Within RPBE//rev-vdW-DF2, SiH3SiHSiH3(ads) on TiSi2(111) (C54 phase, Si-terminated, precovered with N(CH3)2 at 3.7 × 10¹⁴ cm⁻²) (slab cell with a surface area of 1.36 nm²) (remark: the same calculation in rev-vdW-DF2 missed its lab check on clean surfaces; the surface itself rearranges; the layer rearranges into a higher form than its reference, and a lower one may exist) is found to have a formation energy (against SiH4(g) and H2(g)) of 1.84 eV and a change in adsorption energy from the clean surface (positive if weaker) of 1.58 eV.
the surface reaction Ru(CO)4_ads → Ru(CO)3_ads + CO_ads on Ru(0001) with an O precoverage of 5.9 × 10¹⁴ atoms/cm² (slab cell with a surface area of 1.02 nm²) was studied in harmonic transition-state theory on rev-vdW-DF2 (remark: this method missed its lab check on clean surfaces' barriers; the layer rearranges into a higher form than its reference, and a lower one may exist; may be too fast, as any rise to the separated fragments isn't counted), where its log10 of the forward rate constant in s⁻¹ (200 °C) equals 11.0, its log10 of the forward rate constant in s⁻¹ (300 °C) equals 11.3, its log10 of the forward rate constant in s⁻¹ (400 °C) equals 11.4 and its log10 of the reaction probability per collision from the gas (300 °C, if the layer doesn't block it) equals 0.0.
the aqueous-phase hydrolysis of the In-As linkage by water in the In(OH)2(H2O)-AsH2 cluster representing InAs (no further explicit solvent waters, etchant at 1 M, hydrolysis pathway) was studied in ωB97M-V/C-PCM//B3LYP-D4 (remark: this method missed its lab check; the change with temperature is unreliable; the metal has fewer neighbors than in many solids, so may react far more easily than its film; the metal may hold too few waters; ωB97M-V's barriers on metals are below measured ones), where its log10 of the Eyring rate per bond in s⁻¹ (80 °C, in pure water) equals -6.4 and its log10 of the Eyring rate per bond in s⁻¹ (160 °C, in pure water) equals -3.8.
Within r2SCAN ΔSCF, a Ga atom (neighbours O at 1.85, 1.86, 1.93 and 1.94 Å; H at 1.87 Å; nearest metal Zn at 2.86 Å; 1.87 Å from the defect) at interstitial H (charge -1; as H on metal; nearest metals Ga at 1.9 Å, In at 1.9 Å, Ga at 3.0 Å, Ga at 3.2 Å and Ga at 3.3 Å) in a-In–Ga–Zn–O with cation ratio In:Ga:Zn = 2:3:1 (remark: not checked against measurements; a learned potential made the glass; usually not the lowest form at this charge; without the cell's charged background, about 0.2 eV higher per unit of positive charge) is found to have a core-level Ga 2p binding-energy shift (relative to its element's mean in the defect-free film) of -0.07 eV.
Within r2SCAN+rVV10, the band of the Si-O stretch of O bonded to Hf and Si (mixed with the Hf-O stretch of O bonded to Hf and Si; motion of the slab's own bonds; one mode per cell) at the reacting site after the step O-Hf(C5H5)(OH)2* + H2O → O-Hf(OH)3* + CpH (earlier: HfCp(NMe2)3 binds at O-H and loses NMe2 as HNMe2, then H2O replaces the grafted group's NMe2 with OH, releasing HNMe2 (twice)) on α-cristobalite SiO2(101) with 4.9 single silanols per nm² (1.6 nm² cell) (remark: not checked against measurements; the product may have lower forms) is found to have an infrared intensity (per cell, field normal to the surface) of 190 km/mol.
The etch step (*Ge)2GeBr2 + H2O(g) → (*Ge)GeBr2(OH) + *GeH (H2O breaking the Ge-Ge back bond; once the site has reacted with 1 Br2) on Ge(111) with one Br on each top Ge atom (1.25 nm² slab cell) was studied in RPBE//r2SCAN+rVV10 (remark: r2SCAN+rVV10 missed its lab check on barriers; a barrierless path may exist; a higher saddle may lie on the way; an adsorbed atom starts beneath the surface; includes the strain of a crowded layer; other bonds change too; the saddle covers only a later part of the step), where its activation barrier (from the start of the path) equals 1.13 eV and its transition-state energy (relative to the separated reactants) equals -1.99 eV.
Within rev-vdW-DF2, CH2(ads) on Mo3Si(110) (Si-term., 7.4 CH3/nm² preadsorbed) (slab cell with a surface area of 1.35 nm²) (remark: the layer rearranges into a lower form than its reference) is found to have a shortest bond from adsorbate C to surface Si of 2.00 Å, a shortest bond from adsorbate C to surface Mo of 2.17 Å, a shortest bond from adsorbate H to surface Mo of 1.90 Å and a longest C-H bond length within the adsorbate of 1.19 Å.
atomic Si on Si-precovered Rh(211) (4.5 Si/nm²) (slab cell with a surface area of 1.78 nm²) was studied in rev-vdW-DF2, where its net Bader charge on the adsorbate equals 0.59 e, its work function change on adsorption equals -0.01 eV and its highest harmonic wavenumber of the adsorbate equals 264 cm-1.
Within RPBE on r2SCAN geometries, Re on Ru's site in amorphous Ru46W28N26 (mean over sites) (remark: not checked against measurements; a learned potential made the glass; only 2 sites gave a value) is found to have a substitution energy (against bulk Re and bulk Ru) of -0.19 eV.
A Se substitutional (Se_C) in cubic diamond (carbon) (charge +1, spin 1/2, about Cs symmetry, nucleus: C with 4 C at 1.52 to 1.57 Å, 2.45 Å from the atom with the most spin, mean of 2 alike) was studied in r2SCAN on HSE06 geometries (remark: in a test radical the isotropic part was over 25% off the all-electron value), where its isotropic ¹³C hyperfine coupling a equals 48.8 MHz and its axial ¹³C hyperfine coupling b (A∥ = a + 2b) equals 0.66 MHz.
WF6 on fluorinated monoclinic ZrO2(001) with F_br at 7.5 nm⁻² (undissociated, 0.93 molecules/nm²) was studied in ωB97M-V//r2SCAN+rVV10 (remark: not checked against measurements), where its adsorption energy (negative if bound) equals -1.50 eV.
A surface Ir atom (bonded to 9 Ir, and to C of the adsorbate; 1.2 Å below the adsorbate-free surface's top heavy atom) beside intact adsorbed CpH on Ir(111), with a quarter layer of O in fcc hollows (2×2) (coverage 0.98 per nm²) was studied in r2SCAN on r2SCAN+rVV10 geometries (remark: a bond of the surface opens), where its Bader charge of Ir (ground state) equals 0.10 e and its Bader charge of Ir (with the core hole, counting its charge) equals -0.09 e.
an Ca atom inserted into amorphous SiOCN containing 11% H (total cell charge 0, mean over cells of the lowest-energy site) was studied in r2SCAN (remark: the glass is a bond-switching model), where its Bader charge of Ca equals 1.63 e and its net spin moment equals 0.0 μB.
substitutional P on the Ta site in amorphous Ir45Ta55 (average over sites) was studied in r2SCAN (remark: a learned potential made the glass), where its Bader charge of P equals -0.91 e, its Bader volume of P equals 15.2 Å³, its magnetic moment of P equals 0 μB and its distance from P to its nearest atom equals 2.45 Å.
Within ωB97X-D3(BJ), the gas-phase oxidative addition MoHCp(CO)2 + HCl → MoH2CpCl(CO)2 is found to have a Cl-H distance (broken bond, in the product) of 2.66 Å, a Cl-H Mayer bond order (broken bond, in the product) of 0.00, a Mo-Cl distance (new bond in the product) of 2.45 Å, a Mo-Cl Mayer bond order (new bond in the product) of 0.88, a Mo-H distance (new bond in the product) of 1.70 Å and a Mo-H Mayer bond order (new bond in the product) of 0.74.
Within r2SCAN+rVV10, the etch step (*Si)2GeCl2 + HCl(g) → (*Si)GeCl3 + *SiH (HCl breaking the Ge-Si back bond; once the site has reacted with 1 HCl) on Cl-terminated Si0.5Ge0.5(100)-(2×1) with one Cl per dimer atom (Ge site with initial bond lengths Ge-Cl 2.17, 2.19 Å and Ge-Si 2.41, 2.43 Å, breaking the 2.43 Å bond, 1.22 nm² cell) (remark: includes the strain of a crowded layer; one random arrangement of the alloy) is found to have a zero-point correction to the activation barrier (from the adsorbed state) of -0.07 eV, a zero-point correction to the transition-state energy (relative to the separated reactants) of -0.05 eV, a zero-point correction to the adsorption energy before reaction of 0.02 eV and a zero-point correction to the reaction energy (from the separated reactants to the product) of 0.06 eV.
Within rev-vdW-DF2, SiH3* on PF3-precovered Ni-terminated δ-Ni2Si(100) (cell axes ordered b < a < c, 2.9 PF3 per nm²) (slab cell with a surface area of 1.05 nm²) (remark: the layer rearranges into a higher form than its reference, and a lower one may exist) is found to have a shortest bond from adsorbate Si to surface Ni of 2.25 Å, a shortest bond from adsorbate Si to surface Si of 2.88 Å, a shortest bond from adsorbate H to surface Ni of 1.64 Å and a longest Si-H bond length within the adsorbate of 1.66 Å.
Within r2SCAN+rVV10 with HSE06 band edges, La incorporated on the Zn sublattice (La_Zn) in ordered Mg0.5Zn0.5Se (P-4m2, tetragonal) (ordered compound, μ_i set to the pure elements) (remark: not converged with the cell's size; not checked against measurements) is found to have a formation energy with Fermi level in mid gap of -2.08 eV and a most stable charge with Fermi level in mid gap of 1 e.
Within optB86b-vdW on r2SCAN geometries, Fe impurity in ditantalum carbide (P-3m1, trigonal) (chemical potentials bounded by the elemental phases or spontaneous vacancy formation, competing compounds not considered) (remark: the same calculation in r2SCAN missed its lab check) is found to have an equilibrium activation energy of diffusion by Ta vacancies, from its most stable site (Ta-rich) of 7.75 eV and an equilibrium activation energy of diffusion by Ta vacancies, from its most stable site (C-rich) of 6.75 eV.
the initial complex formed between RhClF2 and HF in the gas phase before protolytic cleavage to RhF3 and HCl (triplet multiplicity) was studied in ωB97X-D3(BJ), where its H-Cl distance (bond that the reaction forms) equals 4.58 Å and its H-Cl Mayer bond order (bond that the reaction forms) equals 0.00.
the Σ7(321)[-111] symmetric tilt GB of CsCl-type NiAl with Cu replacing Ni (boundary loaded with 1.09 solute atoms per nm²) was studied in PBEsol + Landauer transport (remark: the same calculation in r2SCAN missed its lab check on pure metals' clean boundaries; may not be converged), where its specific resistance added to the clean boundary's equals 0.016 fΩ m², its specific resistance equals 0.725 fΩ m², its mean electron reflection probability equals 43.2 % and its Landauer conductance per area equals 0.5955 ×10¹⁵ S/m².
Within PW6B95-D3(BJ)//ωB97X-D3(BJ), gas-phase silyl group transfer between ZrCl4 and Si2Cl6 producing Zr(SiCl3)Cl3 and SiCl4 (remark: not checked against measurements) is found to have an activation enthalpy at 298 K (from separated reactants, singlet path) of 152.4 kJ/mol.
moly disulfide (P63/mmc, hexagonal) (polytype 2H, shear plane (0001), shear direction [1-100], other σ_ij = 0) was studied in r2SCAN+rVV10, where its volume change (at 1.4% shear strain) equals 0.0 %, its volume change (at 2.4% shear strain) equals 0.1 %, its volume change (at 3% shear strain) equals 0.2 %, its volume change (at 3.5% shear strain) equals 0.3 %, its volume change (at 4.4% shear strain) equals 0.4 % and its volume change (at 5.2% shear strain) equals 0.6 %.
the gas-phase oxidative addition RhCp(CO) + H2S → RhHCp(SH)(CO) was studied in ωB97X-D3(BJ), where its S-H distance (broken bond, in the product) equals 2.62 Å, its S-H Mayer bond order (broken bond, in the product) equals 0.04, its Rh-S distance (new bond in the product) equals 2.33 Å, its Rh-S Mayer bond order (new bond in the product) equals 0.95, its Rh-H distance (new bond in the product) equals 1.54 Å and its Rh-H Mayer bond order (new bond in the product) equals 0.85.